Computed values

Formula  Space group  Case  Method  Remark  Theoretical band gap [eV]
trigonal Sn3SeS5  P3m1  -  evGW0@r2SCAN  -  1.87
monoclinic Ga3AlIn2As4P2  Cm  -  HSE  -  0.96
NaIrSe2  R3m  -  M11  -  5.98
NiAs-type ScTe  -  -  LAK  -  0.00
tetragonal CoFeCaSi2  I-4m2  -  HSEsol  -  0.00
trigonal ordered Ga0.875Al0.125Te  P3m1  -  r2SCAN+D3(BJ)  -  0.64
tetragonal AlZr6Ag  P4/mmm  -  HSE  -  0.00
VNO2F6  Cmmm  at 1 GPa  DSH  -  8.11
monoclinic ordered CaMnRhAs1.5P0.5  C2  -  PBEsol+DMFT  -  0.00
triclinic Rh2Ta  P-1  -  r²SCAN  -  0.00
triclinic Cr2MnSe4  P-1  -3% biaxial strain in the (001) plane, other dimensions held  r²SCAN  doubtful  0.68
SrPt2Au3  P6/mmm  -  GGA-PBEsol  -  0.00